Task: estimate the HSE03 result for the (10$\bar{1}$0) surface plane of trigonal Y$_{3}$Sb$_{2}$S [No. 164] (film thickness 10.8 Å).
Answer: theoretical band gap 0.00 eV

Q: What does r2SCAN give for the (001) surface of TaPt2 [I4/mmm] (16.8 Å film)?
A: The theoretical band gap is 0.00 eV.

Task: estimate the r2SCAN result for the (100) surface plane of tetragonal Ca$_{2}$Mg$_{5}$Y [No. 139] (film thickness 10.7 Å).
Answer: theoretical band gap 0.00 eV

Q: What does r2SCAN+SOC give for the (001) surface plane of orthorhombic Ir$_{2}$Si [No. 62] (film thickness 15.3 Å)?
A: The theoretical band gap is 0.00 eV.

Q: What does HSE06 give for the (110) surface plane of tetragonal TiMo$_{8}$ [No. 139] (film thickness 13.3 Å)?
A: The theoretical band gap is 0.00 eV.

Task: estimate the HSE12 result for orthorhombic FrAgS [No. 63].
Answer: theoretical band gap 2.95 eV

Task: estimate the PBEsol result for hexagonal Ho$_{2}$Fe$_{6}$BC$_{3}$ [No. 187].
Answer: theoretical band gap 0.00 eV

Q: What does r2SCAN give for orthorhombic CuPN$_{2}$ [No. 43]?
A: The theoretical band gap is 2.16 eV.